Simulation summary

a free-standing (-111) film of 6 cation layers cut from monoclinic (P21/c) HfO2, bare, doped with 1 Al for Hf and 1 interstitial H per 44 Å² cell, dopants in the outermost cation layer by one-shot HSE06 on r²SCAN+rVV10 orbitals and geometries (remark: the same calculation in r2SCAN+rVV10 missed its lab check) -> segregation energy E$_{seg}$ relative to the slab centre (negative = favourable) -1.355 eV per Al
a free-standing (100) film of 6 cation layers cut from polar orthorhombic (Pca21) ZrO2, polar axis c, 1×2 cell, bare, doped with 2 Al for Zr and 1 O vacancy per 51 Å² cell, dopants in the outermost cation layer by one-shot HSE06 on r²SCAN+rVV10 orbitals and geometries (remark: the same calculation in r2SCAN+rVV10 missed its lab check; includes the doped film's leaving its phase with the dopants in the middle) -> segregation energy E$_{seg}$ relative to the slab centre (negative = favourable) -0.493 eV per Al